DFT results

wurtzite BN, substitutional Hg impurity at the B site, 1 in 18 / LAK / net μ_spin per cell 1 μ_B / largest on-site spin moment 0.167 μ_B